First-principles data

Compound & Symmetry & Case & Method & RPA adsorption energy of F [eV] \\
\hline
Ti₃Au₂C₂ & R-3m, no. 166 & (0001) surface plane, sites: 1 & RPA, on RPBE's structures & 0.34 \\